Simulation summary

HSE06 run on Sn2NbTiAs2 [#99], +4.5% biaxial strain in the (001) plane, other dimensions held finished: electronic density of states near the Fermi level (within about 0.2 eV) = 0.280 states/eV per atom, E_strained − E_unstrained = 65.84 meV/atom, mean in-plane normal stress in the tension-positive convention = 10.61 GPa